Simulation summary

According to LAK on r2SCAN geometries, a Ga atom (bonded to 4 O at 1.82 to 1.90 Å) in low-density a-InGaZnO₄ model with ρ = 5.53 g·cm⁻³ (defect-free, quenched sample 6) (remark: such values missed their lab check; a learned potential made the glass) has a ⁷¹Ga C_Q of 21.4 MHz.